| Crystal | Symmetry | Case | Theory | RPA-corrected silver vacancy formation energy [eV] |
|---|---|---|---|---|
| Ag₃VTe₄ | #215 | neutral vacant silver site | r²SCAN+rVV10 with the RPA's correction | 0.46 |